Calculated properties

formula  space group  system  method  remark  highest zone-center phonon [cm-1]
HfSn<sub>2</sub>Se<sub>5</sub>Te  Cm  -  rVV10  without LO-TO splitting  204
NbF<sub>2</sub>Cl<sub>2</sub>  P2/c  pressure: 4.5 GPa  HSE06+D3(BJ)  without LO-TO splitting  538